Within HSE06, LaTiGaGe2 (I-4m2) (remark: doubtful: the average over energy may be far from the value at the Fermi level itself, and can even change the other way) is found to have a DOS near E_F (about ±0.2 eV) of 0.446 states/eV per atom. AsSeBr (R3m) was studied in PET-OMat-S+D3(BJ) (machine-learned potential), where its elastic stiffness constant C44 equals 1.01 GPa and its Poisson's ratio (Hill) equals 0.324. Within HSE06, Sc3Te2Se (P-3m1) (-4.5% uniaxial strain along [0001], other dimensions held) is found to have a theoretical energy band gap of 0.0 eV. Within HSE06, GeSi5C2 (Pmm2) (remark: doubtful) is found to have a theoretical minimum direct band gap of 0.436 eV.